Calculated properties

Formula & Case & Functional & Remark & Result \\
\hline
product complex of the gas-phase abstraction Ru(CH3)Cp(CO)2 + O → Ru(CH2)Cp(CO)2 + OH & triplet & PW6B95-D3(BJ)//ωB97X-D3(BJ) & not checked against measurements & enthalpy at 298 K relative to the separated reactants -43.7 kJ/mol \\
amorphous In-Ga mixed oxide with a molar In-to-Ga ratio of 1:2 & O atom (of a hydroxyl; neighbours Ga at 1.92 Å (which has 5 O), In at 2.10 Å (5 O); H at 0.971 Å; 0.97 Å from the defect) at interstitial H (charge +1; as a hydroxyl; nearest metals Ga at 2.4 Å, In at 2.6 Å, Ga at 3.1 Å, Ga at 3.2 Å and In at 3.2 Å) & HSE06 ΔSCF on r²SCAN geometries & a learned potential made the glass; includes a lasting rearrangement of the glass; without the cell's charged background, about 0.2 eV higher per unit of positive charge & core-level O 1s binding-energy shift (relative to its element's mean in the defect-free film) 1.57 eV \\
surface reaction RuH₂(PF₃)₄(a) → RuH(PF₃)₄(a) + H(a) on the Al termination of RuAl(100) in the presence of 14.9 preadsorbed Al atoms per nm² & 1.61 nm² cell & harmonic transition-state theory on r²SCAN+rVV10//rev-vdW-DF2 & the same calculation in rev-vdW-DF2 missed its lab check on clean surfaces' barriers; the layer is metastable; may be too fast, as any rise to the separated fragments isn't counted & log10 of the forward rate constant in s⁻¹ (200 °C) 12.2; log10 of the forward rate constant in s⁻¹ (300 °C) 12.4; log10 of the forward rate constant in s⁻¹ (400 °C) 12.6; log10 of the reaction probability per collision from the gas (300 °C) -0.3 \\
bare Ir(111) & reaction RuCp2 → C10H9Ru* + H* (dissociative adsorption), 1.02 nm² cell & r²SCAN+rVV10 & the saddle may be that of another motion & zero-point correction to the activation barrier (from the adsorbed state) -0.04 eV; zero-point correction to the transition-state energy (relative to the separated reactants) -0.05 eV \\
SiH₃N(CH₃)₂* → SiH₂N(CH₃)₂* + H* on Si-terminated C54-TiSi₂(111) with preadsorbed CH₃CH(CH₃)O at 4.4 nm⁻² & 1.36 nm² cell & optB88-vdW//rev-vdW-DF2 & the same calculation in rev-vdW-DF2 missed its lab check on clean surfaces' barriers; the surface itself rearranges; the layer rearranges into a lower form than its reference; an adsorbed state may be short-lived; it may split as it lands; the layer has a lower arrangement that the search missed; counts from the reactant's rearranged layer; the top may be too high, as its layer is in a higher form than the reactant's; the search may have missed a lower arrangement of the layer & activation barrier from the adsorbed reactant 1.75 eV \\
amorphous In-Zn oxide (In:Zn = 5:1) & O atom (bonded to 3 In and 1 Zn; 3.15 Å from the defect) at an O vacancy holding two H (charge 0; as two H on metals; the missing O was bonded to 3 In; nearest metals In at 2.0 Å, In at 2.3 Å, In at 2.5 Å, Zn at 2.9 Å and In at 3.4 Å) & r2SCAN meta-GGA & not checked against measurements; a learned potential made the glass; with the core hole its sign may differ & initial-state O 1s binding-energy shift (relative to its element's mean in the defect-free film) 0.38 eV; initial-state O 1s binding-energy shift (relative to the same atom without the defect) 0.03 eV \\
Si(110), with one H on each top Si atom, then modified (H replaced by F: 2.4 per nm²) & recoil ejection of SiF from the surface, kick along the outward normal to the group SiF as a whole, which has 3 Si-Si bonds to the surface and whose Si lies 1.31 Å below the highest atom, 1.25 nm² cell at 0 K & PBEsol on r²SCAN geometries & the same calculation in r2SCAN missed its lab check on differences between elements' cohesive energies & frozen-atom removal energy (to take neutral SiF far away with every atom frozen) 6.55 eV \\
wz-ZnO:Li,Y with 8.33% Li and 8.33% Y as percentages of all cation sites & stress-free, one quasi-random Zn40Li4Y4O48 cell, single domain & DFT (PBEsol) & the same calculation in r2SCAN+rVV10 missed its lab check & piezoelectric constant d33 21.5 pm/V; piezoelectric constant d31 -9.8 pm/V; piezoelectric constant d15 -15.3 pm/V; piezoelectric constant d33,f of a clamped film (along c) 9.81 pm/V \\
bare GaSb(110) & etch step (*Cl)(*SbCl)GaCl2 → the surface without it + GaCl3(g) (GaCl3 leaving; once the site has reacted with 3 Cl2), 1.58 nm² cell & r²SCAN+rVV10 & other bonds change too & zero-point correction to the reaction energy (to the separated products) -0.02 eV \\
gallium nitride & Ag substitutional on Ga, charge -1, spin 1/2, about C3v symmetry, nucleus: Ga with 4 N at 1.95 to 1.96 Å, 7.3 Å from the atom with the most spin & PBEsol on HSE06 geometries & - & quadrupole coupling eQVzz/h of ⁶⁹Ga -0.63 MHz; net spin on the atom (in its Voronoi cell) 0.002 electrons \\
reaction GeH₂(GeH₃)-GeH₃ + H2O (Ge-Ge cleavage, aqueous, Ge cluster model) & 2 further explicit waters, in pure water, direct path with no adduct & LC-ωPBE-D3(BJ)/SMD//B3LYP-D4 & this method missed its lab check & Gibbs energy of the reactant complex relative to the separated reactants (25 °C) 21.7 kJ/mol; Gibbs energy of the first transition state relative to the separated reactants (Ge-O forms, Ge-Ge breaks and H transfer, 25 °C) 191.8 kJ/mol; Gibbs energy of the intermediate relative to the separated reactants (with the bond broken and a new group on the center, 25 °C) 184.1 kJ/mol; Gibbs energy of the product complex relative to the separated reactants (25 °C) 42.0 kJ/mol \\
amorphous Ga-Zn mixed oxide with a molar Ga-to-Zn ratio of 1:2 & Zn atom (with a share of the trapped electrons; neighbours O at 1.99, 2.03 and 2.10 Å; nearest metal Zn at 2.64 Å; 2.45 Å from the defect) at interstitial H (charge -1; as a hydroxyl; nearest metals Zn at 2.4 Å, Zn at 2.6 Å, Zn at 2.6 Å, Zn at 2.6 Å and Zn at 2.7 Å) & LAK on r²SCAN geometries & such values missed their lab check; a learned potential made the glass; metals trap two of the electrons, and in HSE06 such forms are almost never as stable as charge +1; includes a lasting rearrangement of the glass & quadrupole coupling C_Q of ⁶⁷Zn 17.1 MHz; field-gradient asymmetry η 0.09 \\
Mo(110)/wz-Al₀.₆₇Sc₀.₃₃N(0001)/Mo(110) heterostructure under short-circuit conditions & 8 cation planes thick, ordered alloy with zigzag chains of the rarer cation, bcc Mo strained to fit the film, single domain, with Ti in place of the metal of the electrode's first plane at its top interface, at the top electrode & spin-polarized r²SCAN+rVV10 on geometries relaxed without spin & the same calculation in r2SCAN+rVV10 missed its lab check; an interface reacted; includes any change in the interface's bonding & change in the electron barrier on polarization switching (pointing away from the electrode minus toward it) -0.36 eV \\
amorphous In-Ga-Zn-O (In:Ga:Zn = 1:1:2) & O atom (bonded to 2 In and 2 Zn; 3.96 Å from the defect) at an O vacancy with one H 2.1 Å away (charge -1; as H on metal; the missing O was bonded to 2 Ga and 1 Zn; the metals nearest to the vacant site are Ga at 1.4 Å, Ga at 1.4 Å, Zn at 2.1 Å, In at 3.1 Å and Zn at 3.1 Å) & HSE06 on r²SCAN geometries & such values missed their lab check; a learned potential made the glass; metals trap two of the electrons, and in HSE06 such forms are almost never as stable as charge +1 & quadrupole coupling C_Q of ¹⁷O -2.14 MHz \\
the reaction Rh(CH2CHCH2)(CO)2* → Rh(CO)2* + CH2CHCH2* on Rh(111) precovered with 7.9 CO per nm² & 1.01 nm² cell & RPBE//rev-vdW-DF2 & the barrier may be too high, as the path starts above the reactants' lowest state; the layer rearranges into a higher form than its reference, and a lower one may exist; a lower path may have been missed; the reactant is unbound in this method, so this means little & activation barrier from the adsorbed reactant 1.37 eV \\
reaction Co(cyclo[C(CHCH3)CHCHCHCH])* → Co* + cyclo[C(CHCH3)CHCHCHCH]* on Co/Si-terminated CoSi2(110) & - & RPBE//rev-vdW-DF2 & the surface itself rearranges & activation barrier from the adsorbed reactant 0.39 eV \\